{"compound": "CsRbSnI6", "space_group": "F-43m", "method": "DFT (PBEsol)", "highest zone-centre vibration of the computed cell [cm⁻¹]": 158.3}
{"compound": "TlIn₂SbS₄", "space_group": "I4̄2m, No. 121", "method": "PET-MAD-S 1.6 (machine-learned potential)", "highest zone-centre vibration of the computed cell [cm⁻¹]": 342.0}
{"compound": "Pb₂LaPO₆", "space_group": "Fm3̄m, No. 225", "method": "MACE-MPA-0 (machine-learned potential)", "highest zone-centre vibration of the computed cell [cm⁻¹]": 728.6}
{"compound": "Cs₂PtCl₃F₃", "space_group": "Fmm2, No. 42", "method": "r2SCAN meta-GGA", "highest zone-centre vibration of the computed cell [cm⁻¹]": 550.1}
{"compound": "Cs₃CuS", "space_group": "P6₃/mmc, No. 194", "method": "DFT (PBEsol)", "highest zone-centre vibration of the computed cell [cm⁻¹]": 221.6, "hole mass (harmonic mean over directions) [m_e]": 3.010}
{"compound": "TiSi₃O₈", "space_group": "P4̄, No. 81", "method": "DFT (PBEsol)", "highest zone-centre vibration of the computed cell [cm⁻¹]": 1161, "energy of mixing from SiO2 and TiO2 in the I-42d structure [meV/atom]": 17.45}
{"compound": "SiGeN₂O", "space_group": "P2₁, No. 4", "method": "MACE-MPA-0 (machine-learned potential)", "highest zone-centre vibration of the computed cell [cm⁻¹]": 927.1, "energy of mixing from Si2N2O and Ge2N2O in the Cmc21 structure [meV/atom]": 0.819}
{"compound": "MgCdSSe", "space_group": "P3m1, No. 156", "method": "PET-MAD-S 1.6 (machine-learned potential)", "highest zone-centre vibration of the computed cell [cm⁻¹]": 332.8}
{"compound": "HfSn₃S₈", "space_group": "P3̄m1, No. 164", "method": "r2SCAN+D3(BJ)", "highest zone-centre vibration of the computed cell [cm⁻¹]": 339.5, "energy of mixing from HfS2 and SnS2 in the P-3m1 structure [meV/atom]": 47.98}
{"compound": "InCl", "space_group": "P21/m", "method": "DFT (PBE)", "highest zone-centre vibration of the computed cell [cm⁻¹]": 121.7}
{"compound": "lithium indium oxide", "space_group": "R3̄m, No. 166", "method": "DFT (PBEsol)", "highest zone-centre vibration of the computed cell [cm⁻¹]": 484.5}
{"compound": "calcium oxide", "method": "DFT (PBEsol)", "highest zone-centre vibration of the computed cell [cm⁻¹]": 385.8}